Simulation summary

r2SCAN meta-GGA predicts that a Ga atom (bonded to 5 O at 1.89 to 2.04 Å) in InGaZnO4 (amorphous, quench rate = 3 K/ps) (no defects, quench #3) (remark: such values missed their lab check; a learned potential made the glass; the sign means little, as η is near 1) has a ⁷¹Ga C_Q of -8.6 MHz and an EFG asymmetry parameter η of 0.90.

HSE06 on r2SCAN+rVV10 geometries gives antipolar orthorhombic (Pbca) ZrO2 with Y on 3.12% of the cation sites, Ga on 3.12% of the cation sites and compensating vacancies on 1.56% of the O sites (stress-free, one quasi-random Zr30YGaO63 cell) (remark: not checked against measurements) a theoretical bandgap energy (counting any defect levels) of 5.31 eV.

r2SCAN+rVV10 gives the reaction Si-O + HF → Si-F + H-O of one molecule with one Si-O bond in non-crystalline SiOₓ of composition x = 1.75 (Si40O70 cell) (attack on Si bonded to 3 O and 1 Si, at one 1.65 Å bond chosen for a low-energy TS, the leaving O linking 2 Si at 135°) (remark: this method missed its lab check on reaction energies; the glass is a bond-switching model) a free energy change of the reaction at 25 °C with every gaseous species at 1 bar of -0.35 eV, a free energy change of the reaction at 400 °C with every gaseous species at 1 bar of 0.20 eV and a free energy change of the reaction at 900 °C with every gaseous species at 1 bar of 0.91 eV.

RPBE gives Hf vacancy in HfAl [Cmcm] (remark: the same calculation in r2SCAN missed its lab check on diffusion in compounds) an energy barrier for migration in the a direction, Em of 1.64 eV, a Qa (E_f + Em), stoichiometric crystal at 300 °C of 4.33 eV, a migration barrier along c of 1.64 eV and a defect formation energy plus migration barrier along the c axis, stoichiometric crystal at 300 °C of 4.33 eV.

HSE06 hybrid DFT gives an O atom (bonded to 3 Al at 1.79 to 1.91 Å; 1.1 Å into the amorphous Al2O3 from the SiO2/Al2O3 interface nearest the channel's lower face) in a stack of Al2O3/SiO2/Si(001) (remark: one small model of the interface) an IAO-derived net atomic charge q(O) in the ground state of -0.90 e.

r2SCAN meta-GGA gives an H atom (neighbours In at 1.76 Å (which has 5 O), Ga at 2.06 Å (4 O); nearest O at 2.41 and 2.58 Å) at an O vacancy holding two H (charge +2; as one H on metal and a hydroxyl; the missing O was bonded to 2 In, 1 Ga and 1 Zn; nearest metals Zn at 2.0 Å, Ga at 2.1 Å, In at 2.5 Å, In at 2.9 Å and Ga at 3.2 Å) in amorphous InGaZnO_x (In/Ga/Zn molar ratio 1/2/1) (remark: such values missed their lab check, which had only other elements; a learned potential made the glass) an electric quadrupole coupling constant C_Q of the ²H nucleus of 0.048 MHz and an EFG asymmetry parameter η of 0.39.

r2SCAN molecular dynamics predicts that a recoiling C atom in silicon carbide (SiC) [F-43m] (184-atom simulation box at 0 K, individual trajectory at recoil energy 29.7 eV, 4 bonded Si neighbours, impulse along [-0.08 -1 -0.75] at 33° to the direction towards one of them, C atom 3.0 Å forward along the recoil axis and 0.5 Å off it) has a recoil atom displacement after 270.43 fs of 3.45 Å and a recoil atom displacement after 404.94 fs of 3.34 Å.

transition-state theory on HSE06-D3(BJ)//r2SCAN+rVV10 predicts that HfCl4 adsorbed on a full inhibitor layer of 3-hexyne (bound by hexyne + H* → C6H11*; 2.7 per nm²), less one molecule per cell, on amorphous TiO2 with 4.1 OH/nm² (1.46 nm² of surface per supercell) (remark: not checked against measurements; one patch of a glass that a learned potential made; with estimated vibrations) has a molecular desorption activation energy from the local Arrhenius slope at 250 °C of 2.44 eV, a log10[k_des,mol (s⁻¹)] at 150 °C of -12.2, a log10[k_des,mol (s⁻¹)] at 250 °C of -6.7 and a log10[k_des,mol (s⁻¹)] at 350 °C of -2.9.

r2SCAN+rVV10//rev-vdW-DF2 predicts that the elementary step CH2CH* → CH2* + CH* over silicon-terminated ZrSi2(021) indexed with c < a < b (remark: not checked against measurements) has a ΔEr (each adsorbed species calculated separately) of -0.27 eV.

r2SCAN+rVV10 gives Bi5 cluster adsorbed on monolayer MoS2 (unreacted with the surface) (remark: this method missed its lab check; the program warned about an electronic state) an energy of the heaped or upright form less the flat-lying form of -0.92 eV.

optB88-vdW//rev-vdW-DF2 gives atomic F on F-precovered Mo(110) (10.7 F/nm²) (slab area 1.12 × 10⁻¹⁴ cm² per cell) (remark: the same calculation in rev-vdW-DF2 missed its lab check on clean surfaces; the layer rearranges into a higher form than its reference, and a lower one may exist; the layer has a lower arrangement that the search missed) an energy of adsorption (negative = exothermic) of -4.97 eV and a ΔE_ads relative to the clean surface (positive = weaker adsorption) of 0.21 eV.

r2SCAN meta-GGA predicts that an O atom (bonded to 3 In and 1 Zn; 3.14 Å from the defect) at an O vacancy (charge 0; the missing O was bonded to 1 In and 2 Zn; nearest metals In at 1.7 Å, Zn at 1.7 Å, Zn at 2.6 Å, In at 3.5 Å and In at 3.6 Å) in amorphous In-Zn oxide (In:Zn = 5:1) (remark: such values missed their lab check; a learned potential made the glass) has a ¹⁷O quadrupole coupling constant (C_Q) of -1.89 MHz and an EFG asymmetry parameter η of 0.57.

PBEsol ΔSCF on r2SCAN+rVV10 geometries gives a Cl atom (bonded to Hf, and to 2 Ru of the surface; one of 2 alike) of intact adsorbed HfCp2Cl2 on bare Ru(0001) (coverage 0.99 per nm²) (remark: not checked against measurements; at best metastable, as a reacted form is lower) a core-level Cl 2p3/2 binding-energy shift (relative to Cl bonded to Hf in gaseous HfCp2Cl2, after adding the adsorbate-free surface's work function) of 0.19 eV.

r2SCAN + a wind-force scattering model predicts that the jump of one host Al atom into a neighboring Al vacancy in Al3Ir [P63/mmc] (migration path within the Al 4f sublattice, length 2.76 Å, fractional vector [0.33, 0.67, -0.16]) (remark: this method missed its lab check; the lattice has imaginary phonons in one or more functionals; the scattering model may not suit this case; its sign is often wrong in transition metals) has an electron-wind coefficient K = Z*_wind ρ for current along the jump (negative for a push along the electron flow) of 188 μΩ cm, an electromigration wind coefficient K, ρ × Z*_wind, with j ∥ c (negative = force in the direction of electron flow) of -63 μΩ cm and an electron-wind coefficient K, wind effective charge times resistivity, for current perpendicular to c (negative for a force along the electron flow) of 250 μΩ cm.

ωB97M-V//ωB97X-D3(BJ) gives gaseous GaMe2(dmp) (name: (3-dimethylaminopropyl)dimethylgallium) a cation relaxation energy (E_relaxed − E_neutral geometry) of -1.05 eV.

r2SCAN+rVV10 gives near-interface regular In–O bond, a-HfO2 on a-InGaZn4O7 (0.7 Å into the amorphous InGaZn4O7 from interface 2, total charge 0, reaction: among the atoms of In-O + H2O, a step that breaks Zn-O, O-Hf, Hf-O, Hf-O and O-H and forms In-O, Zn-O, Hf-O and O-H) (remark: one path at one site in one model; a more direct path may be much lower; not checked against measurements) an Ea (forward) of 0.47 eV and an energy of the transition state relative to the final state of 0.45 eV.

transition-state theory on optB88-vdW//r2SCAN+rVV10 gives MoO2Cl2 adsorbed on a full inhibitor layer of butylphosphonic acid (bound by BuPO3H2 + OH* → PC4H10O3* + H2O; 3.3 per nm²), less one molecule per cell, on amorphous HfO2 with 6.7 OH/nm² (1.19 nm² of surface per supercell) (remark: not checked against measurements; one patch of a glass that a learned potential made; with estimated vibrations) a molecular desorption activation energy from the local Arrhenius slope at 400 °C of 1.01 eV, a log10[k_des,mol (s⁻¹)] at 250 °C of 8.4, a log10[k_des,mol (s⁻¹)] at 400 °C of 10.6 and a log10[k_des,mol (s⁻¹)] at 550 °C of 12.0.

r2SCAN ΔSCF gives the C_O-C_O complex in monoclinic gallium oxide (charge +2, on the O site with 3 Ga at 1.84 to 1.94 Å, atom: C with 1 C at 1.25 Å and 1 Ga at 2.01 Å, part of the defect) (remark: such values missed their lab check; less sure, as charge may have moved towards the hole) a C 1s core-level binding energy shift relative to interstitial C in charge state +4 of -6.94 eV and a core-hole screening contribution to the C 1s binding-energy shift with respect to the carbon interstitial with charge +4 of -0.90 eV.

ωB97X-D3(BJ) gives gaseous MnBr3⁺ (sextet, rearranged, cation of: manganese tribromide) a minimum internuclear distance r_min(Mn–Br) of 2.258 Å.

r2SCAN+rVV10//rev-vdW-DF2 predicts that the elementary step CHC(CF3)O* + O* → CC(CF3)O* + OH* on Rh(111) (remark: not checked against measurements; the slab's lower magnetic state isn't used) has a ΔEr (each adsorbed species calculated separately) of 0.18 eV.

r2SCAN+rVV10 predicts that one NH3 molecule in organosilicate glass (SiCOH) with CH3/Si = 1 (Si22C22O33H66 model) (at the bottleneck of one simulation cell, centered 1.79 Å from the nearest atom of the unperturbed glass, shortest guest–host contact H···H 2.21 Å) (remark: not checked against measurements; the glass is a bond-switching model; what the saddle joins is unconfirmed; the barrier is only a lower bound for its path; a lower path may be missing) has a bottleneck energy of the easiest permeation path through the glass, relative to the permeant in vacuum of 0.00 eV, a migration barrier from the lowest-energy site to the highest saddle point on the most favorable path through the glass of 0.47 eV and a ΔE_ZPE for the barrier to permeation of 0.06 eV.

r2SCAN+rVV10//rev-vdW-DF2 predicts that atomic nitrogen adsorbed as a layer on Al-terminated NiAl(100) (slab area 1.0 × 10⁻¹⁴ cm² per cell) (remark: not checked against measurements; lies above a mixture of thinner and denser layers in rev-vdW-DF2) has an average formation energy per adsorbed species at 6.0 per square nanometre, relative to N2 in the gas phase of -1.63 eV, an average formation energy per adsorbed species at 8.0 per square nanometre, relative to N2 in the gas phase of -1.65 eV and an average formation energy per adsorbed species at 10.0 per square nanometre, relative to N2 in the gas phase of -1.59 eV.

RPBE//r2SCAN+rVV10 gives the reaction 1/2 O2(g) → O(surface) on initially bare Al(100), after adsorbing 6.3 O per nm² (1.27 nm² cell) (remark: r2SCAN+rVV10 missed its lab check; a rebuilt layer, which a real surface needn't reach) a ΔEr averaged over coverage from 0 to this value of -4.17 eV and a mean differential reaction energy over the coverage step from 3.1 per nm² to this coverage of -4.30 eV.

PBE0-D3(BJ)//ωB97X-D3(BJ) gives gaseous SbOF2⁺ (triplet, cation of: difluorooxoantimony) (remark: a ground state's spin is unsure) a relative electronic energy of the singlet (triplet = 0) of 0.08 eV.

CCSD(T)//ωB97X-D3(BJ) gives the gas-phase dissociative ionization e⁻ + AuCl(N2) → Au(N2)⁺ (rearranged) + Cl + 2 e⁻ (remark: not checked against measurements) a thermochemical onset at 0 K of 12.15 eV.

PBE0-D3(BJ)//ωB97X-D3(BJ) gives the gas-phase DEA reaction OsO4 + e⁻ → OsO3⁻ + O (remark: not checked against measurements) a thermochemical onset at 0 K of 2.01 eV.

r2SCAN+rVV10 gives a surface N atom (bonded to 5 Ta, and to Al of the adsorbate; 0.5 Å below the adsorbate-free surface's top heavy atom) beside intact adsorbed AlMe3 on bare cubic TaN(100), distorted (coverage 0.65 per nm²) (remark: the thin slab distorts; the surface is metastable, as it has a lower form) a N-Ta bond length (min) of 2.22 Å, a distance from N to its farthest bonded Ta neighbor of 2.39 Å and a nitrogen–aluminum bond distance to the adsorbate of 1.91 Å.

ωB97M-V/SMD//B3LYP-D4 with 12 explicit outer waters plus a DLPNO-CCSD(T) correction found without them predicts that the aqueous equilibrium C3H12N2²⁺ ⇌ C3H11N2⁺ + H⁺ (ligand, in any protonation state: 1,3-diaminopropane) (remark: the method's mean absolute error on like measurements is 1.0 log units; a structure keeps a stray imaginary mode) has a negative base-10 logarithm of the acid dissociation constant at 25 °C of 10.9.

harmonic transition-state theory on rev-vdW-DF2 predicts that the reaction Al(CH2CHCH2)(C2H5)* → Al(C2H5)* + CH2CHCH2* on Al/Ir-terminated IrAl(110) (remark: this method missed its lab check on barriers) has a log₁₀ of the forward rate constant kf (s⁻¹) at 200 °C of 10.3, a log₁₀ of the forward rate constant kf (s⁻¹) at 300 °C of 10.8, a log₁₀ of the forward rate constant kf (s⁻¹) at 400 °C of 11.1 and a log10 kb (s⁻¹ per site, unit coverages) at 300 °C of 5.8.

r2SCAN meta-GGA predicts that Cu at the Σ5 (310)[001] symmetric tilt grain boundary in fcc Ir (one solute atom per 0.94 nm²) (remark: only its sign was checked against measurements) has a Rice-Wang embrittlement energy per solute atom, signed negative for embrittlers and positive for cohesion enhancers, solute at its lowest-energy site on either fracture surface of -0.96 eV and a change in the Griffith work of interfacial separation due to the solute (most stable site on either fracture surface) of -0.16 J/m^2.

ωB97M-V//ωB97X-D3(BJ) gives the gas-phase dissociative electron attachment e⁻ + GaMe(NH2) → Ga(NH2) + CH3⁻ (remark: not checked against measurements) a thermochemical onset at 0 K of 1.01 eV.

r2SCAN meta-GGA gives the N-terminated rock-salt TaN(111) / fcc Ir(111) junction (listed from the bottom up, matched at 3:4 surface cells, strained by up to 0.5%, each crystal's close-packed rows turned from the last one's by 30°) (remark: an idealized interface) an interlayer spacing (between the lower TaN and the upper Ir) of 1.92 Å, a shortest N-Ir nearest-neighbor distance across the Ir-on-TaN interface of 2.02 Å and a shortest Ta-Ir nearest-neighbor distance across the Ir-on-TaN interface of 2.77 Å.